DFT results

We ran r2SCAN meta-GGA on Au1 Eu1 In2 (Cmcm, No. 63) and found that its mean Bader basin volume V_Bader of Eu is 21.2 Å^3, its mean Bader basin volume V_Bader of Au is 27.6 Å^3 and its mean Bader basin volume V_Bader of In is 24.6 Å^3. We ran r2SCAN+rVV10 on Rb3KAg2Sb2 (Pm) and found that its CBM effective mass is 0.43 m0. When NaNpF4 (I41/amd) is calculated with r2SCAN shifted to the HSE06 gap, the long-wavelength refractive index is 1.55, the ε_inf is 2.40, the n(589 nm) is 1.57, the zero-frequency electronic birefringence Δn(0) is 0.039, the birefringence at a wavelength of 589 nm is 0.048 and the ν_d is 42. When Zr3Pd3In2Al (Amm2) is calculated with r2SCAN meta-GGA, the modulus of rigidity (G) is 58.9 GPa, the modulus of elasticity is 154 GPa, the lateral contraction ratio ν is 0.31, the density ρ is 8.30 g cm⁻³, the inverse volume compressibility is 135 GPa and the universal anisotropy is 0.87.